Computed values

| Compound | Symmetry | Case | Theory | Remark | Result |
|---|---|---|---|---|---|
| α-As2Te3 | - | point defect Si_As, Wyckoff letter i, multiplicity 4, first shell of 6 Te, mean neighbour distance 2.87 Å, atoms exchanged with the pure elements | r²SCAN+rVV10 with HSE06 band edges | not checked against measurements | defect formation enthalpy with the Fermi energy at midgap 0.32 eV; favoured charge state with the Fermi energy at the middle of the band gap 1 e |
| gallium aluminum nitride (GaAl7N8) | Cm | point defect In_Ga, ordered alloy, elemental reference states for all atomic chemical potentials | rev-vdW-DF2 with HSE06 band edges | not checked against measurements | defect formation enthalpy with the Fermi energy at midgap 1.88 eV; favoured charge state with the Fermi energy at the middle of the band gap 0.00 e |
| zinc-blende GeSi | - | point defect Li_Si, μi = μi(pure element) for every species | DFT-HSE06 | not checked against measurements | defect formation enthalpy with the Fermi energy at midgap 2.35 eV; favoured charge state with the Fermi energy at the middle of the band gap -1 e; formation energy (charge +1, Fermi level at VBM) 2.50 eV; formation energy (charge 0, Fermi level at VBM) 2.55 eV; formation energy (charge -1, Fermi level at VBM) 2.90 eV; formation energy (charge -2, Fermi level at VBM) 3.57 eV |
| CN4Si2 | Aea2 | point defect B_Si, μi = μi(pure element) for every species | r²SCAN with HSE06 band edges | not checked against measurements | defect formation enthalpy with the Fermi energy at midgap 1.46 eV; favoured charge state with the Fermi energy at the middle of the band gap -1 e |